Calculated properties

Q: What does RPBE//r²SCAN+rVV10 give for H-terminated Ge(110) (one H per top Ge atom) with 2.2 HCl per nm² adsorbed (1.36 nm² cell) (remark: a rebuilt layer, which a real surface needn't reach; r2SCAN+rVV10 missed its lab check on level shifts)?
A: The modification-induced vacuum level shift, measured against the potential deep inside the slab is 0.55 eV.

Q: What does HSE06 (partly with r²SCAN force constants) + T-matrix and Boltzmann transport give for interstitial zinc in c-BN (neutral) (remark: the same calculation in r2SCAN missed its lab check; rough, as it's largely extrapolated to long waves; from a small supercell, whose images affect the defect strongly)?
A: The lattice thermal conductivity at room temperature for a defect concentration of 1 × 10²¹ cm⁻³ is 60.2 W/(m K).

Q: What does rev-vdW-DF2 give for the band of the symmetric Hf-O stretch of OH bonded to Hf (mixed with the bend of OH bonded to Hf; antisymmetric Al-O stretch of OH bonded to two Al; one mode per cell) at the reacting site after the step O-H* + O-Hf(OH)3* → (O)2Hf(OH)2* + H2O (earlier: HfCl4 binds at O-H and loses Cl as HCl, then H2O replaces the grafted group's Cl with OH, releasing HCl (three times)) on hydroxylated α-Al2O3(0001), with 15.3 bridging OH per nm² (1.4 nm² cell) (remark: such values missed their lab check in r2SCAN+rVV10; the product may have lower forms; less sure, as it couples to atoms that were held)?
A: The ν̃_harm is 600 cm⁻¹.

Q: What does HSE06 on r²SCAN+rVV10 geometries give for wurtzite GaN with Mg on 16.7% of the cation sites and Sn on 16.7% of the cation sites (stress-free, one quasi-random Ga32Mg8Sn8N48 cell, uniform polarization reversal through the layered hexagonal structure)?
A: The calculated energy gap (at the transition state) is 1.7 eV.

Q: What does harmonic transition-state theory on RPBE//rev-vdW-DF2 give for the reaction TiCpCl3* + SiI3* → TiCpCl2* + SiClI3* on Si-terminated C49-TiSi2(021) (axes a < c < b) (remark: an adsorbed state has a lower form, perhaps behind a barrier; the surface itself rearranges; an adsorbate has partly split; only an estimate, as no saddle converged; further bonds break past the saddle)?
A: The lg(kf/s⁻¹) at 200 °C, site-normalised, unit coverages is 4.0, the lg(kf/s⁻¹) at 300 °C, site-normalised, unit coverages is 5.4 and the lg(kf/s⁻¹) at 400 °C, site-normalised, unit coverages is 6.4.

Q: What does PBEsol ΔSCF on r²SCAN+rVV10 geometries give for an O atom (in C5H5O3Ru; bonded to 2 O) of the adsorbed product of the step O-Ru(C5H5)* + O3 → O-Ru(C5H5O3)* (earlier: RuCp2 binds at O-H and loses Cp as CpH) on hydroxylated α-cristobalite SiO2(101) (single silanols, 4.9 OH/nm²) (coverage 0.61 per nm²) (remark: its lab check passed, but had no case like this; the product may have lower forms; less sure, as electrons probably drifted into a level that the hole pulls down)?
A: The binding energy Eb of the oxygen 1s level with respect to the vacuum level of the surface without adsorbates (calibrated to one measured line) is 540.24 eV and the O 1s CLS relative to the substrate component is 2.29 eV.

Task: estimate the DD-PBE0 on HSE06 geometries result for iridium replacing tin in tetragonal rutile SnO2 (charge +2, spin 1/2, about D2h symmetry, nucleus: Ir with 6 O at 1.87 to 1.95 Å, part of the defect and with the most spin) (remark: transition-metal guests' couplings missed their lab check; the orbital term is left out, and may be large; the isotropic part lacks core polarization).
Answer: anisotropic ¹⁹³Ir hyperfine constant b (A∥ = a + 2b) -19.1 MHz

Task: estimate the DFT (PBEsol) result for an atomic Br adsorbate on the (110)-oriented surface of Mo (space group Im-3m, cubic) (unreconstructed, with the step along [1-11], on the vicinal (5 4 -1) surface with terraces 11.5 Å wide, one Br per 8.1 Å of step, with Br at the step, bonded to 2 Mo of the step's edge and 1 Mo of the terrace) (remark: converged only to about 0.04 eV).
Answer: WF shift vs. the pristine surface -0.05 eV

Q: What does DD-PBE0 on HSE06 geometries give for a defect pair of beryllium replacing gallium and a missing nitrogen atom in wurtzite GaN (charge +1, spin 1/2, about C3v symmetry, nucleus: N with 4 Ga at 1.91 to 1.97 Å, 1.91 Å from the atom with the most spin, mean of 3 alike) (remark: this charge is never the stable one)?
A: The isotropic ¹⁴N hfcc is 7.24 MHz, the ¹⁴N anisotropic hyperfine constant b (A∥ = a + 2b) is 2.00 MHz, the ¹⁴N nuclear quadrupole coupling constant is 0.60 MHz and the spin-up minus spin-down electron count in the atom's Voronoi cell is 0.039 electrons.

Q: What does PBEsol ΔSCF on r²SCAN+rVV10 geometries give for a surface Ti atom (bonded to 5 O, and to O of the adsorbate; 0.7 Å below the adsorbate-free surface's top heavy atom) beside intact adsorbed acetic acid on TiO2(101) (anatase, clean surface) (coverage 0.86 per nm²) (remark: less sure for a transition metal in a compound)?
A: The Ti 2p3/2 CLS relative to the substrate component is 0.14 eV.

Q: What does r²SCAN+rVV10 give for the etch step *Zr + *OH + HF(g) + NH3(g) → *Zr-F + H2O(g) + NH3(g) (HF turning OH into H2O, with NH3 as the proton's relay) on hydroxylated m-ZrO2(001), bridging OH 7.5 nm⁻² (1.07 nm² cell)?
A: The Δμ⊥ per cell (outward positive, post-step minus pre-step surface, any gas product gone) is -0.07 e Å.

Q: What does LAK on r²SCAN geometries give for a Ga atom (neighbours O at 1.84, 1.87 and 1.88 Å; H at 1.61 Å; nearest metal Zn at 3.18 Å; 1.61 Å from the defect) at an O vacancy holding two H (charge 0; as two H on metals; the missing O was bonded to 2 In, 1 Ga and 1 Zn; nearest metals In at 2.0 Å, Ga at 2.3 Å, Zn at 2.6 Å, In at 2.6 Å and Zn at 3.5 Å) in low-density a-InGaZnO4 (ρ = 4.75 g/cm³) (remark: such values missed their lab check; a learned potential made the glass; includes a lasting rearrangement of the glass)?
A: The ⁷¹Ga C_Q is 11.0 MHz and the ηQ is 0.66.

Q: What does HISS give for one F atom replacing one O atom in amorphous In-Ga oxide (In:Ga atomic ratio 1:1) (at an O site originally bonded to Ga at 1.84 Å, Ga at 1.84 Å, In at 2.18 Å) (remark: a learned potential made the glass; not checked against measurements; one site in one model; one of its charges may have a lower form; includes a lasting rearrangement of the glass)?
A: The Ec − ε(−1/+1) is -0.41 eV.

Q: What does B3LYP-D4/C-PCM with no outer waters give for the [Ru(C2H6NO)(C2H7NO)(H2O)2]²⁺ complex in water (octahedral, doublet, ligand bound by 1 alcohol O, 1 alcohol OH and 2 amine N, protonated at coordinated alcohol O; ligand, in any protonation state: ethanolamine)?
A: The bond length between ruthenium and the ligand's alcohol O is 1.917 angstrom, the shortest Ru–N bond length to the ligand's amine N donors is 2.074 angstrom, the longest bond from Ru to a ligand amine N is 2.082 angstrom, the length of the Ru–OH bond to the ligand's alcohol group is 2.154 angstrom and the Ru–O(water) bond distance is 2.133 angstrom.

Q: What does HSE06 ΔSCF give for an Al atom (bonded to 3 N at 1.87 to 1.88 Å and 1 S at 2.25 Å; bonded to the added S; 1.7 Å into the Al0.25Ga0.75N from the interface at the N face (000-1) of Al0.25Ga0.75N) at an N dangling bond (backed by three Al) with S in place of the N (charge 0; 0.7 Å into the Al0.25Ga0.75N from the interface at the N face (000-1) of Al0.25Ga0.75N) in a stack of Al2O3/Al0.25Ga0.75N(0001) interface (remark: atoms' shifts narrowly missed their lab check; one small model of the interface; the glass has partly ordered; the frozen core made Al's shifts 12% off in test molecules)?
A: The Al 2p core-level shift (CLS) referenced to the same atom in the defect-free cell is -0.02 eV.

Task: estimate the HSE06 (partly with r²SCAN force constants) + T-matrix and Boltzmann transport result for interstitial gold in ZB InP (charge +1, no free-carrier scattering, 1e20 defects/cm³) (remark: the same calculation in r2SCAN missed its lab check on dopants that give free carriers; the defect's scattering is probably a little low; rough, as an atom is too loosely held to be harmonic).
Answer: phonon thermal conductivity at room temperature with mean free paths limited to 20 nm by boundary scattering 3.19 W/(m K), phonon thermal conductivity at room temperature with mean free paths limited to 100 nm by boundary scattering 5.82 W/(m K) and phonon thermal conductivity at room temperature with mean free paths limited to 1000 nm by boundary scattering 9.10 W/(m K)

Task: estimate the DFT (r2SCAN) result for zinc blende Zn0.67Mg0.33O with Ce on 2.08% of the cation sites and compensating vacancies on 2.08% of the cation sites (stress-free, one quasi-random Zn30Mg16CeO48 cell) (remark: not checked against measurements).
Answer: lattice constant a 4.558 angstrom

Q: What does r²SCAN with semicore states give for a Ga atom (bonded to 4 O at 1.82 to 1.87 Å) in a-InGaZnO (In:Ga:Zn = 1:4:1) (defect-free, quenched sample 5) (remark: such values missed their lab check; a learned potential made the glass)?
A: The ⁷¹Ga C_Q is 23.1 MHz.

Q: What does r²SCAN molecular dynamics give for one impact of a neutral 75 eV Ar atom on Si(100)-(2×1), with one F on each dimer atom (incident along the normal, on a line that passes 1.31 Å from Si 2.5 Å below the top and 0.63 Å from Si 3.9 Å below the top, slab at 0 K) (remark: the slab is thin for this impact; one trajectory, not a mean)?
A: The end-of-run kinetic energy of the non-escaping atoms at t = 551 fs is 2.82 eV, the increase in potential energy at the end of the 551 fs run is 19.63 eV and the energy dissipated by the damping representing the surrounding solid by the end of the 551 fs run is 51.57 eV.

Q: What does binary-encounter-Bethe (BEB) theory on G0W0 levels//ωB97X-D3(BJ) give for gaseous ZnEt(CF3) (name: ethyl(trifluoromethyl)zinc) (remark: this method missed its lab check)?
A: The peak total electron-impact ionisation cross-section is 13.8 Å².

Q: What does PBEsol ΔSCF on r²SCAN+rVV10 geometries give for a Si atom (in H2ISi; bonded to 2 H and I, and to F of the surface) of reacted SiH2I2 (split into FH2ISi (with F from the slab, with no bond to the surface) and I (on Zn)) on fluorinated hexagonal (wurtzite) ZnO(10-10) with a surface F density of 11.9 nm⁻² (coverage 0.75 per nm²) (remark: not checked against measurements; the surface is metastable, as it has a lower form; other products may be lower)?
A: The chemical shift of the silicon 2p3/2 binding energy relative to Si with 2 H and 2 I neighbours in SiH2I2 vapour is 0.21 eV.

Task: estimate the DFT (r2SCAN) result for Mg on In's site next to N on O's site in bixbyite In2O3 (space group Ia-3) (charge +1, C1 symmetry, local vibrational mode: the highest of 2, mainly a stretch of O-N) (remark: its lab check passed, but had no case like this).
Answer: ν_harm 1009 cm⁻¹, harmonic vibrational frequency with the defect's ¹⁴N replaced by ¹⁵N 990 cm⁻¹ and harmonic vibrational frequency with ¹⁸O substituted for ¹⁶O at an O site 1.38 Å from the defect N atom 984 cm⁻¹

Task: estimate the HISS result for Ga on P's site in zinc-blende GaP (space group F-43m) (net spin 1 μB at charge -1 and 0 μB at charge -2) (remark: such barriers missed their lab check, and real ones can be far lower).
Answer: classical barrier to electron trapping by the defect in charge state -1, from configuration-coordinate curves 0.41 eV, nonradiative electron capture barrier in the Marcus approximation, charge state -1 before capture 0.49 eV and Eb (Marcus), hole capture, q = -2 0.91 eV

Task: estimate the r²SCAN molecular dynamics result for the recoil ejection of N from the surface of TiN(111), with a full layer of O in the places of the next N (kick along the outward normal to the N atom, which has 6 N-Ti bonds to the surface and lies 2.18 Å below the highest atom, 0.93 nm² cell at 0 K, one trajectory after a recoil of 18.31 eV).
Answer: atomic-sphere magnetic moment of the N at t = 37.29 fs 1.61 μ_B, atomic-sphere magnetic moment of the N at t = 48.36 fs 1.84 μ_B, atomic-sphere magnetic moment of the N at t = 57.92 fs 1.90 μ_B and atomic-sphere magnetic moment of the N at t = 69.2 fs 1.92 μ_B